{"formula": "Na2AgTlF6", "sg": "R3", "case": "neutral sodium monovacancy (V_Na) (site 2 of 2), 30-atom simulation cell", "xc": "AM05", "calculated maximum gap around the Fermi energy [eV]": 1.848, "calculated electronic gap between occupied and empty levels [eV]": 0.000}
{"formula": "Ba7ZrCa4Au4", "sg": "Fmm2", "case": "short dopant–dopant distance", "xc": "r2SCAN+SOC", "remark": "doubtful: it includes the strain energy of another functional's geometry", "E_int of the pair (< 0 for attraction) [eV]": -0.198}
{"formula": "GeSb4Se4", "sg": "P-3m1", "case": "substitutional arsenic impurity at the germanium site (As_Ge), 1 of 4 replaced", "xc": "hybrid DFT (HSE06)", "remark": "doubtful: it includes the strain energy of another functional's geometry", "energy of substitution [eV]": 1.27}
{"formula": "In6CPN", "sg": "P-1", "xc": "DFT (r2SCAN)", "theoretical density [g/cm^3]": 7.032, "average nearest-neighbor distance [angstrom]": 2.395, "lattice parameter a [angstrom]": 6.291, "b-axis length [angstrom]": 7.268, "length of lattice vector c [angstrom]": 8.071, "average distance from N to its 6 nearest neighbors [angstrom]": 2.450}
{"formula": "Fe6CoPt", "sg": "P4/mmm", "xc": "WC", "remark": "doubtful: it includes the strain energy of another functional's geometry", "formation energy per atom [eV atom⁻¹]": -0.04}
{"formula": "MgZn3SeTe3", "sg": "Cm", "case": "(010) slab, 8.5 Å thick", "xc": "HISS", "calculated band-gap energy [eV]": 3.22}
{"formula": "Ba2SiSSe3", "sg": "P21/m", "case": "neutral barium monovacancy (V_Ba) (11-fold site), 28-atom supercell, referenced to the pure elements", "xc": "DFT (PBEsol)", "defect formation enthalpy ΔH_f [eV]": 6.47}
{"formula": "Cd2Zn2SeTe3", "sg": "P3m1", "case": "substitutional bismuth impurity at the tellurium site (Bi_Te) (site 2 of 3), 1 of 12 replaced", "xc": "DFT (PBEsol)", "energy of substitution [eV]": 1.64}
{"formula": "Ti4NO", "sg": "I41md", "case": "(110) slab, 12.3 Å thick", "xc": "DFT (r2SCAN)", "remark": "doubtful: the cells may differ in a second way, such as a distortion that only some of them made, so their differences needn't come from the stated change", "surface energy γ [J/m^2]": 2.85}
{"formula": "Ti8Al2C3N3", "sg": "P3m1", "case": "substitutional niobium impurity at the titanium site (Nb_Ti) (site 4 of 8), 12.5% Nb doping", "xc": "DFT (PBEsol)", "DOS within ~0.4 eV of E_F [states/eV per atom]": 0.368}
{"formula": "ZrTi5", "sg": "P-62m", "case": "(10-10) surface, 17.7 Å film", "xc": "r2SCAN+rVV10", "remark": "doubtful: it includes the strain energy of another functional's geometry", "surface energy γ [J/m^2]": 2.32}
{"formula": "Pd14ZnAs", "sg": "Amm2", "case": "neutral palladium monovacancy (V_Pd) (site 6 of 7), 32-atom simulation cell", "xc": "hybrid DFT (HSE06)", "DOS within ~0.4 eV of E_F [states/eV per atom]": 0.714}